Calculated properties

orthorhombic ScZr2Se [Cmcm] was studied in r2SCAN meta-GGA, where its electron occupation of the 3d subshell per scandium atom equals 1.8, its occupied Sc 3d band centre relative to EF equals -1.39 eV, its electron occupation of the 4d subshell per zirconium atom equals 3.2, its occupied Zr 4d band centre relative to EF equals -1.72 eV, its electron occupation of the 4p subshell per selenium atom equals 4.5 and its occupied Se 4p band centre relative to EF equals -5.46 eV.
C18H18N2O2 [P-1] was studied in r2SCAN+rVV10, where its electron occupation of the 2p subshell per nitrogen atom equals 3.9 and its occupied N 2p band centre relative to the VBM equals -5.12 eV.